A freestanding sheet of In₂TeSe (R3m) (2-layer stack) was studied in PBE+D3(BJ), where its effective mass of electrons equals 0.14 m_0.